Calculations on BiSe₂ (No. 12) with r2SCAN+rVV10 yield an E_hull of 76 meV/atom, an E_coh of 2.94 eV atom⁻¹, a ρ of 7.10 g cm⁻³ and a DFT+SOC formation energy of -0.201 eV atom⁻¹.
Calculations on AgLa₂Zn₇ (No. 115) with DFT (r2SCAN) yield a lanthanum 5d occupation number per atom of 2.8, a centre of gravity of the occupied La 5d states with respect to the Fermi energy of -1.85 eV, a lanthanum 4f occupation number per atom of 0.2, a centre of gravity of the occupied La 4f states with respect to the Fermi energy of -1.38 eV, a silver 4d occupation number per atom of 9.8 and a centre of gravity of the occupied Ag 4d states with respect to the Fermi energy of -5.16 eV.
Calculations on SbSn₂ (No. 139) with r2SCAN+rVV10 yield a density of states at the Fermi level of 0.46 per eV per atom.
Calculations on PdSe₄Te (No. 12) with r2SCAN+rVV10 yield a real part of the dielectric function at 633 nm of 15 and an imaginary dielectric function ε_2(633 nm) of 26.